{"formula": "wurtzite GaN", "sg": "P63mc", "case": "As on N's site next to C on Ga's site", "xc": "HSE", "remark": "As_N–C_Ga(+5) may not be converged; As_N–C_Ga can rearrange into a lower defect", "(5+/3+) defect level above the top of the valence band [eV]": 0.18, "(5+/3+) defect level below the bottom of the conduction band [eV]": 3.01}
{"formula": "Ba₃Dy₄O₉", "sg": "#155", "case": "V_O, site 9d at 0.56 0 0", "xc": "r²SCAN with HSE06 band edges", "remark": "further charges may be stable; The perfect crystal gains by a distortion that a defect or a carrier set off in another calculation, so it is probably unstable at 0 K, and these numbers are for the undistorted form", "number of unpaired electrons (q = +2)": 0.00, "number of unpaired electrons (q = +1)": 1, "number of unpaired electrons (q = 0)": 0.00}
{"formula": "InLa₂Ni₂ (201)", "sg": "#127", "case": "outermost layer Ni, subsurface La", "xc": "r²SCAN", "γ_surf [J/m^2]": 0.89}
{"formula": "Ta2Pd3Se8", "sg": "Pbam, orthorhombic", "case": "Er substitutional on Pd, at (x, y, z) = (0.14, 0.28, 0), Wyckoff 4g", "xc": "r²SCAN with HSE06 band edges", "E_ZPL (hole capture, initial charge 0) [eV]": 0.83, "Franck–Condon shift for hole capture at charge 0 [eV]": 0.19, "avg. phonon energy (h⁺ capture at q = 0) [meV]": 16, "lower bound on the HR factor for hole capture at charge 0": 11.9, "ΔE_b (classical, nonradiative hole capture, q = 0) [eV]": 0.52, "PL peak position for radiative hole capture by the 0 charge state [eV]": 0.63}